{"formula": "trigonal AlCuNi", "sg": "P3m1", "xc": "DFT-LDA", "near-Fermi-level density of states (DOS, window half-width ≈ 0.2 eV) [states/eV per atom]": 0.516, "mean carrier speed at the Fermi energy [10⁵ m/s]": 5.127}